| formula | space group | functional | result |
|---|---|---|---|
| AgCuTiTe3 | C2/m | a photodiode's simulation (drift-diffusion, with HSE06's gap and AMSET on r2SCAN's bands) | photodiode f<sub>3dB</sub> 14.37 GHz; bandwidth-efficiency product 14.367 GHz; saturation current density J<sub>sat</sub> 2698.3 A/cm²; quantum efficiency η at λ = 470 nm 100 % |
| hexagonal SrPd<sub>2</sub>Zn<sub>3</sub> | P6/mmm, no. 191 | r2SCAN+rVV10, harmonic | lowest optical phonon frequency ω<sub>opt</sub>(Γ) in r2SCAN (< 0 if imaginary) 86 cm^-1; r2SCAN maximum zone-center phonon frequency without the nonanalytic correction 218 cm^-1; lowest phonon frequency at cell-doubling wave vectors from r2SCAN (negative values denote imaginary modes) 64 cm^-1; wavenumber of the largest imaginary mode at the r²SCAN level (written as negative, 0 if absent) 0 cm^-1; maximum phonon energy ħω_max (r²SCAN) 228 cm^-1; mean vibrational frequency from the r²SCAN functional 127 cm^-1 |
| rhombohedral C3A | R-3c, no. 167 | hybrid DFT (HSE06) | calculated minimum direct band gap 5.14 eV |
| orthorhombic MnCoSi | Pnma | r2SCAN+DMFT at 600 K with a fixed double counting | change in resistivity ρ on lowering the assumed scattering rate from Γ to Γ/10 1 %; thermoelectric power factor S²σ of the paramagnetic phase at 600 K from DMFT 1.0 μW/(cm K²); paramagnetic-state electron thermal conductivity at 600 K from dynamical mean-field theory 7.0 W m⁻¹ K⁻¹ |
| orthorhombic Ti<sub>2</sub>ZnN(010) slab | Cmcm, no. 63 | DFT (r2SCAN) | work function 4.69 eV |
| hexagonal TlSc<sub>4</sub>N<sub>3</sub> | P6<sub>3</sub>/mmc, no. 194 | hybrid DFT (HSE06) | calculated energy band gap 0.00 eV |
| hexagonal Hf<sub>5</sub>Al<sub>3</sub>N(21-32) slab | P6<sub>3</sub>/mcm, no. 193 | DFT (r2SCAN) | work function 3.63 eV |
| monoclinic Mg<sub>2</sub>Cd<sub>2</sub>TeSe<sub>3</sub>(11-1) slab | C2, no. 5 | r2SCAN+rVV10 | surface energy γ 0.50 J/m² |